r²SCAN run on Sc₄PdGa₃(110) slab in P4/mmm, 4.7 Å thin film finished: mean nearest-neighbour (NN) spacing = 2.791 angstrom, film thickness t from the outermost nuclear positions = 2.684 angstrom, closest atom–atom distance = 2.660 angstrom
HSE06+D3 run on MoSTe in Pmmn, nanosheet, 2-layer finished: mean nearest-neighbour (NN) spacing = 2.483 angstrom, thickness between the outermost atoms = 10.57 angstrom, mean interlayer distance = 6.887 angstrom
r²SCAN run on MgSc₂Ni(110) slab in P4/mmm, 6.8 Å thin film finished: mean nearest-neighbour (NN) spacing = 2.749 angstrom, film thickness t from the outermost nuclear positions = 4.531 angstrom, closest atom–atom distance = 2.501 angstrom
r²SCAN run on ordered GaP₀.₂As₀.₄Sb₀.₄(010) slab in Cm, 8.2 Å thin film finished: mean nearest-neighbour (NN) spacing = 2.442 angstrom, film thickness t from the outermost nuclear positions = 7.082 angstrom, closest atom–atom distance = 2.322 angstrom
r²SCAN run on beryllium diphosphide(001) slab in C2/c, 3.7 Å thin film finished: mean nearest-neighbour (NN) spacing = 2.161 angstrom, film thickness t from the outermost nuclear positions = 2.995 angstrom, closest atom–atom distance = 2.112 angstrom
r²SCAN run on SrHfB₂C₂(11-20) slab in P-3m1, 5.9 Å thin film finished: mean nearest-neighbour (NN) spacing = 1.969 angstrom, film thickness t from the outermost nuclear positions = 6.234 angstrom, closest atom–atom distance = 1.599 angstrom
r²SCAN run on WSiC₂(11-20) slab in R3m, 9.3 Å thin film finished: mean nearest-neighbour (NN) spacing = 1.896 angstrom, film thickness t from the outermost nuclear positions = 8.063 angstrom, closest atom–atom distance = 1.794 angstrom
PBEsol run on NiBi₄(101) slab in P4/nbm, 9.0 Å thin film finished: mean nearest-neighbour (NN) spacing = 2.665 angstrom, film thickness t from the outermost nuclear positions = 7.056 angstrom, closest atom–atom distance = 2.587 angstrom
PBEsol run on RbBS₂, (11-20)-oriented film, ~8 Å thick, outermost Rb replaced by Cs finished: mean nearest-neighbour (NN) spacing = 2.171 angstrom, thickness between the outermost atoms = 6.827 angstrom, minimum distance d_min from a substitution site to any atom in the rest of the slab = 3.241 angstrom
r²SCAN run on Ti2Nb3N5 in C2/m, (010) surface, 6.5 Å film finished: mean nearest-neighbour (NN) spacing = 2.086 angstrom, film thickness t from the outermost nuclear positions = 4.605 angstrom, closest atom–atom distance = 2.009 angstrom
r²SCAN run on AuZn₅(10-10) slab in P-62m, 12.4 Å thin film finished: mean nearest-neighbour (NN) spacing = 2.616 angstrom, film thickness t from the outermost nuclear positions = 10.76 angstrom, closest atom–atom distance = 2.509 angstrom
HSE06 run on Cd3S2Te in P63mc, (10-10) surface, 11.1 Å film finished: mean nearest-neighbour (NN) spacing = 2.557 angstrom, film thickness t from the outermost nuclear positions = 9.801 angstrom, closest atom–atom distance = 2.407 angstrom